Task: estimate the PBEsol result for Ti2ZrNi (P4/mmm).
Answer: density of states within about 0.2 eV of the Fermi level 0.916 states/eV per atom, mean Fermi velocity 2.876 10⁵ m/s, shear modulus (Hill average) 56.35 GPa, Young's modulus (Hill average) 147.7 GPa, elastic constant C11 216.6 GPa and elastic constant C12 84.69 GPa